r2SCAN+rVV10 predicts that Rb<sub>2</sub>MnSc<sub>2</sub>Te<sub>6</sub> (rubidium manganese scandium telluride) (C2/m, no. 12) has a mean atomic volume of 34.5 Å³/atom.
r2SCAN+U shifted to the HSE06 gap predicts that Li2CrSnF6 (P1) has a photon energy hν at the 1 per micron onset of direct absorption of 4.09 eV, a calculated E<sub>onset</sub> − E<sub>g</sub> of 0.08 eV, a photon energy hν at the 10 per micron onset of direct absorption of 5.83 eV, an absorption coefficient at 589 nm from direct transitions of 0.00 per μm and an ideal PCE at 0.5 μm absorber thickness (direct transitions only) of 0.0 %.
r2SCAN + spin-orbit coupling gives Rh2VIn (P4/mmm) a V orbital magnetic moment (spin quantization axis along b) of -0.002 μ_B and a V orbital moment for magnetization along the a axis of 0.006 μ_B.
r2SCAN predicts that Sc<sub>8</sub>O<sub>3</sub>N<sub>5</sub> (R-3m, no. 166) has an electronic DOS at the Fermi energy of 0.24 per eV per atom.
r2SCAN+rVV10 predicts that Hg<sub>3</sub>Te<sub>2</sub>I<sub>2</sub> (C2/c, no. 15) has a n(Hg 5d) per atom summed over filled states of 9.9, an occupied Hg 5d band centre relative to the VBM of -6.18 eV, a n(Te 5s) per atom summed over filled states of 1.9, an occupied Te 5s band centre relative to the VBM of -10.72 eV, a n(Te 5p) per atom summed over filled states of 4.5 and an occupied Te 5p band centre relative to the VBM of -1.99 eV.
r2SCAN predicts that KBeH3 (P21/c) has an electron effective mass along [010] of 0.45 m₀, an electron effective mass along a direction 21° from [100] of 2.5 m₀ and an effective mass m<sub>n</sub>* for electrons 14° away from [101] of 3.1 m₀.
r2SCAN gives NiPd<sub>3</sub>Sn<sub>2</sub> intermetallic (Ibam, no. 72) a closest Ni–Sn contact distance of 2.56 Å and a closest Pd–Sn contact distance of 2.63 Å.
r2SCAN gives Co3S8 (R-3) an average Bader volume per Co atom of 9.4 Å³ and an average Bader volume per S atom of 17.1 Å³.
r2SCAN predicts that YScMg<sub>2</sub> intermetallic (Fm-3m, no. 225) has a ħω_p of 3.44 eV, a Fermi-surface rms average of v<sub>F</sub> of 3.64 ×10⁵ m/s, a figure of merit ρ<sub>0λ</sub> of 16.6 ×10⁻¹⁶ Ω m² and a spin polarization P of the electric current of -6 %.
r2SCAN+rVV10 gives BaSnAsO (P6<sub>3</sub>mc, no. 186) a mean atomic volume of 26.2 Å³/atom.
r2SCAN gives CoRuGa2 (P4/mmm) a net magnetic moment μ of 0.00 μB per atom.
r2SCAN+rVV10 shifted to the HSE06 gap gives C<sub>20</sub>H<sub>10</sub>O<sub>2</sub> (C2/c, no. 15) a refractive index n (λ → ∞) of 2.06, an ε<sub>∞</sub> of 4.23, an index of refraction at 589 nm of 2.30, a long-wavelength birefringence of 0.332, a Δn at 589 nm of 0.286 and a photon energy hν at the 1 per micron onset of direct absorption of 2.55 eV.
r2SCAN gives BaPdAg2Ga4 (R-3m) an E<sub>form</sub> of -0.30 eV per atom.
r2SCAN gives MnFe2Ir5 (Pbam) a maximum integrated spin magnetization within an atomic sphere of 3.47 μ_B, an average spin splitting in the highest 1 eV of occupied states of 0.037 eV, an average spin splitting in the lowest 1 eV of unoccupied states of 0.036 eV, a maximum current spin polarization of 9 % and an energy of the lowest competing magnetic order relative to the lowest altermagnetic order of 15 meV per magnetic atom.
r2SCAN predicts that AuSc<sub>4</sub>Se<sub>2</sub>S (P2/m, no. 10) has an unscreened intraband plasma energy of 3.02 eV, a minimum unscreened plasma energy over polarizations of 2.53 eV, a first (lowest) plasmon energy of 16.72 eV, a −ε<sub>1</sub>/ε<sub>2</sub> at 633 nm of 0.02, an α<sub>s</sub> (opaque sample) of 51 % and a T<sub>lum</sub> (film thickness 10 nm) of 41 %.
r2SCAN shifted to the HSE06 gap gives lutetium orthovanadate (Cmcm, no. 63) a refractive index n (λ → ∞) of 1.98, an ε<sub>∞</sub> of 3.93, an index of refraction at 589 nm of 2.03, a long-wavelength birefringence of 0.073, a Δn at 589 nm of 0.073 and an Abbe value of 28.